When the (110) surface plane of Zn<sub>4</sub>SeS<sub>3</sub> [No. 215] (Zn<sub>2</sub>S<sub>2</sub>-terminated, with Zn<sub>2</sub>SeS beneath, from the bulk band edges) is calculated with r2SCAN, the CBM depth below vacuum is 3.77 eV.